Q: What does PBEsol+DMFT at 600 K with a fixed double counting, paramagnetic give for Fe$_2$Co$_3$Sb (P-3m1, #164) (double counting: fixed, bands: pbesol, kelvin: 600)?
A: The paramagnet's gap by DMFT is 0.0 eV, the paramagnet's largest lasting local moment along one axis by DMFT is 2.62 μB and the largest instantaneous local moment along one axis by DMFT is 2.80 μB.

Q: What does r2SCAN meta-GGA give for Ti$_4$O$_3$N$_2$ (P4/nmm, #129)?
A: The volume is 9.9 Å³/atom.

Q: What does r2SCAN meta-GGA give for MgB$_2$O$_3$F$_2$ (P2$_1$, #4)?
A: The calculated band gap is 7.68 eV.

Q: What does r2SCAN meta-GGA give for Sc$_2$AlN$_3$ (Pmn2$_1$, #31) (nonmagnetic calculation)?
A: The volume is 11.1 Å³/atom.